crystal, system, theory, remark, result
a-SiO2 with an OH site density of 4.1 sites/nm², "reaction O-H* + MoCl5 → O-MoCl4* + HCl at a full inhibitor layer of pivalic acid (bound by tBuCOOH + OH* → C5H9O2* + H2O; 2.8 per nm²), 1.45 nm² surface unit cell, gas-phase pressure of 10 Pa", transition-state theory on HSE06-D3(BJ)//r²SCAN+rVV10, not checked against measurements; one patch of a glass that a learned potential made; the slab has a lower form; with estimated vibrations, log10 of the rate constant from the adsorbed state in s⁻¹ at 400 °C -1.6
alpha-GaN, "complex of the Ga vacancy and B substituting for Ga, M_tot = 2 μ_B at q = +1, M_tot = 3 μ_B at q = 0", HSE06, the same atoms are lower as another defect; may be a broken-symmetry spin state; the spin is unsure, "mass-weighted structural difference ΔQ = (Σ m_i ΔR_i²)^½ between charge states +1 and 0 1.75 amu^½ Å; max. atomic displacement, +1/0 0.18 Å"
vacancy-compensated Hf-doped rocksalt AlN (Hf on 18.8% and vacancies on 6.25% of all cation sites), "σ = 0, single SQS configuration, Al36Hf9N48", r²SCAN+rVV10, this method missed its lab check, relative energy with respect to the wurtzite phase 150.3 meV per formula unit
clean Ru(0001) surface, "reaction [C4H10O3P]H* + RuCp2 → [C4H10O3P]Ru(C5H5)* + CpH (RuCp2 = bis(cyclopentadienyl)ruthenium) at a full inhibitor layer of butylphosphonic acid (bound by BuPO3H2 → PC4H10O3* + ½ H2; 5.7 per nm²), less one molecule per cell,, 1.57 nm² surface unit cell, gas-phase pressure of 10 Pa", transition-state theory on r²SCAN+rVV10, "not checked against measurements; from a constrained structure, not a true saddle; the reference layer relaxed to a lower form; with estimated vibrations", "log10 of the forward prefactor in s⁻¹ at 250 °C, with the adsorbed state as the initial state 12.1; log10 of the rate constant from the adsorbed state in s⁻¹ at 250 °C -18.5"
bixbyite In2O3, "As at an interstitial site, +3 charge state, 1 × 10²⁰ defects per cm³, excluding phonon scattering by free carriers", PBEsol (partly with r²SCAN force constants) + T-matrix and Boltzmann transport, "the same calculation in r2SCAN missed its lab check on dopants that give free carriers; the defect's scattering is probably a little low; rough, as an atom is too loosely held to be harmonic", average rate of phonon scattering by defects at 0.5 THz 10 ns⁻¹; average rate of phonon scattering by defects at 1 THz 400 ns⁻¹; average rate of phonon scattering by defects at 1.5 THz 110 ns⁻¹; average rate of phonon scattering by defects at 2 THz 120 ns⁻¹; average rate of phonon scattering by defects at 3 THz 140 ns⁻¹; average rate of phonon scattering by defects at 4 THz 140 ns⁻¹
[Y(H3SiO4)(H2O)7]2+ cation in aqueous media, "dodecahedral, singlet, ligand bound by 1 O, protonated at O ×3; ligand, in any protonation state: silicate", ωB97M-V/SMD//B3LYP-D4 with no outer waters, -, HOMO eigenvalue -10.938 eV; ε_LUMO (orbital may be diffuse) 0.301 eV; ΔE_solv (continuum model) -891.0 kJ/mol; total dipole moment (COM origin) 12.92 D
interstitial H in amorphous In-Zn oxide (In:Zn = 2:1), mean over 3 sites with 1 In + 2 Zn around the hydroxyl's O, HSE06, a learned potential made the glass; not checked against measurements, "lowest single-hop barrier, charge +1, proton hopping to another O 0.69 eV"
first transition state in the aqueous oxidation of the Si-Si bond of SiH(OH)-SiH2 in the ring SiH(OH)(SiH2)4 (a cluster model of amorphous silicon) by H2O2, "3 further explicit waters, etchant at 1 mol/L, multistep oxidation; at this point: Si-O forms and 3 H transfers", B3LYP-D4/C-PCM, -, Si–Si distance to the leaving group 2.351 Å; magnitude of the imaginary frequency ν‡ 562 cm^-1; Si-O distance (forming bond) 1.878 Å; entering group–reaction centre–leaving group angle 97 deg